DFT results

We ran LDA on F6 In2 Ti1 in C2/m, monoclinic (sheared by +3% between the [001] and [010] axes) (remark: doubtful: the cells may differ in a second way, such as a distortion that only some of them made, so their differences needn't come from the stated change) and found that its shear component of the stress tensor is -0.165 GPa.
We ran OFR2 on Cd1 Na2 S4 Sn1 in I-4, tetragonal (sheared by +3.38% between the [110] and [001] axes) and found that its shear component of the stress tensor is 0.526 GPa.
When Al4 Nb5 Ti1 W2 in I4mm, tetragonal (sheared by +1.2% between the [110] and [001] axes) is calculated with MACE-MPA-0 (machine-learned potential), the shear component of the stress tensor is 0.936 GPa.